Calculations on Al1 Ga1 In1 N3 (space group P3m1) (+3.6% axial strain along [112̄0] at fixed cross-section) with DFT-PBEsol yield a mean NN distance of 1.962 angstrom, a shortest center-to-vertex distance in the Ga coordination polyhedron of 1.938 angstrom and a longest center-to-vertex distance in the Ga coordination polyhedron of 2.023 angstrom.
With MACE-MPA-0+D3(BJ) (machine-learned potential), we obtain for Ge1 N8 Si5 (space group Pm) (-2% (001) biaxial strain) an average volume per atom of 10 A^3/atom.